First-principles data

Compound; Symmetry; System; Functional; Remark; Result
reaction Ti(C6H6)2* → Ti(C6H6)* + C6H6* on Si-terminated C54-TiSi2(111) precovered with 1.7 C6H6 per nm²; -; lateral cell area: 1.82 nm²; r2SCAN+rVV10//rev-vdW-DF2; "the same calculation in rev-vdW-DF2 missed its lab check on clean surfaces' barriers; the path may rise further; any barrier to entering the layer is left out; only an estimate, as no saddle converged"; saddle-point energy with respect to the gaseous reactant -0.48 eV
α-quartz SiO2(10-10) with 7.6 × 10¹⁴ vicinal silanols cm⁻²; -; "etch step (*O)2SiF2 + HF(g) + NH3(g) → (*O)SiF3 + *OH + NH3(g) (HF breaking the Si-O back bond, with NH3 as the proton's relay; once the site has reacted with 1 HF), 1.31 nm² slab model"; HSE06-D3(BJ)//r2SCAN+rVV10 with a CCSD(T) cluster correction; not checked against measurements; "reaction energy from separated reactants to separated products -0.02 eV; E(adsorbed products) − E(separated reactants) -0.51 eV"
elementary step CH3C* → CH3* + C* on CoAl(110) with mixed Al/Co termination; -; -; harmonic transition-state theory on r2SCAN+rVV10//rev-vdW-DF2; "the same calculation in rev-vdW-DF2 missed its lab check on barriers; the slab's lower magnetic state isn't used"; log10 of the site-normalized backward rate constant in s⁻¹ at unit coverages, 300 °C 1.5
Si2N2O; Cmc21; C on N's site next to P on Si's site, in its lowest form at each charge; HSE06 hybrid DFT; "the pair may not be bound; not checked against measurements"; "relaxation volume at charge -2, Fermi level at the top of the valence band 14.1 Å³; trace of the relaxation volume tensor for q = -2, EF at the CBM -4.4 Å³; rate of change of the formation energy with equibiaxial tensile strain in (001), charge -2, Fermi level at the top of the valence band -251 meV/%; slope of defect formation energy vs. tensile strain, uniaxial stress along [100], charge -2, Fermi level at the valence band edge -69 meV/%"
β-Si3N4(0001) with surface densities of 6.0 nm⁻² for OH and 6.0 nm⁻² for NH; -; one impact of a neutral 50 eV Ar atom, θi = 0°, aimed at a spot 0.1 Å from the highest-lying Si atom, trajectory line 0.96 Å from O lying 1.2 Å above the top and 1.84 Å from H lying 1.1 Å above the top, T = 0 K, depth counted down from the host's highest atom, negative above it; r2SCAN molecular dynamics; one trajectory, not a mean; "E_kin,proj(t = 39.1 fs) 3.04 eV; E_kin,proj(t = 73.5 fs) 2.96 eV; E_kin,proj(t = 89.3 fs) 3.35 eV; E_kin,proj(t = 104.4 fs) 3.51 eV; E_kin,proj(t = 134.1 fs) 3.60 eV"
rhombohedral Bi2Te3; R-3m; Mg-for-Bi substitution; HSE06 hybrid DFT; this method missed its lab check; "maximum stable charge state, q_max 0.00 e; lowest value of q among the stable charge states -1 e"
MgO (magnesium oxide); -; Hg-for-Mg substitution, μ_tot(q = 0) = 0 μB, μ_tot(q = -1) = 1 μB; HSE06 hybrid DFT; -; "acceptor ionization energy (1-/0) 5.65 eV; E_CBM - E(1-/0) 0.89 eV"
AlN (aluminum nitride); -; W-for-Al substitution, charge -1, spin 2, about Cs symmetry, nucleus: W with 4 N at 2.03 to 2.17 Å, part of the defect and with the most spin; HSE06 hybrid DFT; "transition-metal guests' couplings missed their lab check; sensitive to the k-mesh; much of the isotropic part may be the PAW potential's error; the PAW potential made test molecules' isotropic parts too large; the orbital term is left out, and may be large; the isotropic part lacks core polarization; in a test radical the isotropic part was over 25% off the all-electron value"; "¹⁸³W hyperfine tensor principal value of smallest magnitude -1.81 MHz; ¹⁸³W hyperfine tensor principal value of intermediate magnitude -13.2 MHz; ¹⁸³W hyperfine coupling Azz (principal component with the largest absolute value) -39.8 MHz"